{"formula": "Fe3Co2Ni3", "sg": "P3m1", "case": "Mn substituting for Fe (site 1 of 3), 8.33% Mn", "xc": "DFT-PBEsol", "remark": "doubtful", "density of states N(E) averaged over approximately E_F ± 0.4 eV [states/eV per atom]": 1.206, "spin polarisation near the Fermi level [%]": -23.09, "net spin magnetic moment per cell [μ_B]": 40.94, "largest local magnetic moment (spin contribution) [μ_B]": 2.357}
{"formula": "Ge1 Sc6 Sn2", "sg": "P31m, no. 157", "case": "neutral Sn antisite on the Sc site (Sn_Sc) (12-fold site), 27-atom supercell", "xc": "DFT-PBEsol", "density of states N(E) averaged over approximately E_F ± 0.4 eV [states/eV per atom]": 1.101}
{"formula": "HfTe", "sg": "P-6m2", "case": "(11-20) surface, 7.4 Å film", "xc": "r2SCAN+SOC", "remark": "doubtful: it includes the strain energy of another functional's geometry", "specific surface energy [J/m2]": 1.0}
{"formula": "Al2 Fe3 Ge1", "sg": "P63/mmc, no. 194", "xc": "DFT (LDA)", "density of states N(E) averaged over approximately E_F ± 0.4 eV [states/eV per atom]": 0.649, "spin polarisation near the Fermi level [%]": -46.44, "largest local magnetic moment (spin contribution) [μ_B]": 1.685}